Simulation summary

Within DFT-r2SCAN, Ni3Pt4In (Pmma) is found to have a per-atom electron population of the occupied In(5p) states of 2.4 and an occupied In 5p band center relative to the Fermi level of -4.49 eV.